Simulation summary

Task: estimate the RPBE result for non-defect Zn-O bond near the interface of a-InGaZn4O7 covered by a-HfO2 (0.2 Å into the amorphous HfO2 from interface 1, total charge 0, reaction: Zn-O + H2 → Zn-H + H-O) (remark: one path at one site in one model; an end point may not be fully relaxed; the reactants have a lower arrangement; not checked against measurements).
Answer: Ea (forward) 0.34 eV and reaction energy -0.67 eV

Q: What does HISS give for normal O site near the interface of an amorphous Al2O3 film on amorphous InGaZnO4 (6.4 Å into the amorphous InGaZnO4 from interface 1, total charge +1, reaction: among the atoms of O-H, a step that breaks In-O, Zn-O and O-H and forms Zn-O and O-H) (remark: one path at one site in one model; a more direct path may be much lower; not checked against measurements)?
A: The Ea (forward) is 0.68 eV and the energy of the transition state relative to the final state is 0.40 eV.

Task: estimate the HSE06 result for an unsaturated bond on a Si atom bonded to three other Si atoms, close to the interface of Al2O3 on Si(001) (0.9 Å into the Si from interface 1, the upper (001) face of Si against Al2O3, total charge 0, reaction: Si-H → bare Si + H in a nearby bond) (remark: one path at one site in one model; this method missed its lab check).
Answer: Ea (forward) 1.98 eV

Task: estimate the HSE06 result for a dangling bond of C3≡Si• type near the SiO2/4H-SiC(11-20) interface (0.8 Å into the 4H-SiC from interface 2, total charge 0, reaction: Si• + H2 → Si-H + H) (remark: one path at one site in one model; the H2 is bound to the site; this method missed its lab check).
Answer: Ea (forward) 0.09 eV, energy of the transition state relative to the final state 0.05 eV and reaction energy 0.04 eV

Task: estimate the RPBE result for non-defect Ga-O bond near the interface of a-InGa3Zn2O8 covered by a-Al2O3 (0.9 Å into the amorphous InGa3Zn2O8 from interface 2, total charge 0, reaction: Ga-O + H2O → Ga-OH + H-O) (remark: one path at one site in one model; the reactants have a lower arrangement; not checked against measurements).
Answer: Ea (forward) 0.15 eV and reaction energy -0.57 eV

Task: estimate the r²SCAN result for normal O site near the interface of an amorphous Al2O3 film on amorphous InGaZn4O7 (0.2 Å into the amorphous InGaZn4O7 from interface 2, total charge +1, reaction: O-H → H on another O, sought towards the channel's middle) (remark: one path at one site in one model; not checked against measurements).
Answer: Ea (forward) 0.58 eV, energy of the transition state relative to the final state 0.23 eV and reaction energy 0.35 eV

Q: What does LC-ωPBE give for a Si dangling bond (backed by three Si, a centre of the Pb family) near the interface of SiO2/Si(001) (model 2) (1.1 Å into the Si from interface 1, total charge 0, reaction: Si• + H2 → Si-H + H) (remark: one path at one site in one model; the released atom ends up bonded, not free; the same calculation in HSE06 missed its lab check)?
A: The Ea (forward) is 1.21 eV.

Q: What does r2SCAN+rVV10 give for a Si dangling bond (backed by two Si and one Ge, a model of the Pb1 centre) near the interface of SiO2 on Si0.75Ge0.25(001) strained to Si (1.0 Å into the Si0.75Ge0.25 from interface 1, total charge 0, reaction: Si-H + H2O → Si-OH + H2) (remark: one path at one site in one model; not checked against measurements)?
A: The Ea (forward) is 2.05 eV.